At the r2SCAN+rVV10 level, CsRbSn₂Bi₂ intermetallic (space group No. 156) shows an electron mass (in the ab plane) of 0.26 m_e and an electron mass (along c) of 0.18 m_e. At the DFT (r2SCAN) level, CsAg7S4 (space group P4/n) shows a hole mass (in the ab plane) of 9.3 m_e and a hole mass (along c) of 0.35 m_e. At the DFT (r2SCAN) level, Ni5PdSe8 (space group F-43m) shows a bulk modulus of 92 GPa. According to DFT (r2SCAN), Ag₅F (silver fluoride) (space group No. 8) has an interband ε2 (3 eV) of 4.2 and an interband ε2 (5 eV) of 3.7.